rhombohedral CoIr<sub>2</sub>Pt (R3m), neutral antisite cobalt on the platinum sublattice (Co<sub>Pt</sub>), 36-atom cell, chemical potentials of the pure elements / MACE-MPA-0 (machine-learned potential) / defect formation energy: -0.04 eV
RbKAuBr4 (Pmmm) / PET-OMAD-S (machine-learned potential) / polycrystalline transverse sound velocity: 1.261 km/s / Debye characteristic temperature from elastic data: 127.9 K
monoclinic Pt<sub>2</sub>SSe<sub>2</sub>Te (Cm), iodine dopant on a sulfur site (I<sub>S</sub>) (site 1 of 2), substituted fraction x = 1/6 / rVV10 / density of states within about 0.4 eV of the Fermi energy: 0.337 states/eV per atom
MoCoNi2 (I4/mmm), (100) surface, 3.5 Å film / LDA / density of states within about 0.2 eV of the Fermi energy: 1.508 states/eV per atom
rhombohedral AgBiCl<sub>6</sub>Li<sub>2</sub> (R3), silicon dopant on a bismuth site (Si<sub>Bi</sub>), substituted fraction x = 1/4 / PBEsol+SOC / total magnetic moment per cell: 0.997 Bohr magnetons / largest atomic spin magnetic moment: 0.286 Bohr magnetons / largest absolute orbital contribution to an atom's magnetic moment: 0.001 Bohr magnetons
tetragonal CuHfZr<sub>2</sub> (P4/mmm), neutral interstitial zirconium (Zr<sub>i</sub>), 32-atom cell, chemical potentials of the pure elements / r2SCAN+SOC (remark: doubtful: it includes the strain energy of another functional's geometry) / defect formation energy: 3.58 eV
tetragonal AlCu<sub>3</sub>Ti<sub>4</sub> (P4mm), neutral copper vacancy (V<sub>Cu</sub>) (site 3 of 3), 32-site supercell / r2SCAN / density of states within about 0.4 eV of the Fermi energy: 0.541 states/eV per atom
orthorhombic Al<sub>6</sub>InN<sub>7</sub> (Imm2), magnesium dopant on an aluminum site (Mg<sub>Al</sub>) (site 2 of 3), with 8.33% magnesium / r2SCAN / theoretical width of the largest electronic gap close to E<sub>F</sub>: 2.647 eV / theoretical HOMO-LUMO gap: 0.000 eV